compound & space group & system & method & remark & result \\
\hline
Hf$_2$Pt$_2$Se$_3$S$_5$ & - & two-dimensional crystal, +3% biaxial strain in its plane & PET-MAD-S 1.6+D3(BJ) (machine-learned potential) & - & energy relative to the unstrained cell 13.44 meV/atom; mean in-plane stress, positive in tension 1.968 N/m \\
rock-salt TiN & - & +2% biaxial strain in the (110) plane, other dimensions held & PET-MAD-S 1.6 (machine-learned potential) & - & energy relative to the unstrained cell 13.62 meV/atom; mean in-plane stress, positive in tension 10.97 GPa \\
orthorhombic intermetallic PdAuSn$_8$ & C222, #21 & +1.6% biaxial strain in the (010) plane, other dimensions held & rSCAN & doubtful & energy relative to the unstrained cell 5.169 meV/atom \\
delta-WN & P-6m2 & +2.4% biaxial strain in the (0001) plane, other dimensions held & PET-MAD-S 1.6 (machine-learned potential) & - & energy relative to the unstrained cell 25.17 meV/atom; mean in-plane stress, positive in tension 15.47 GPa \\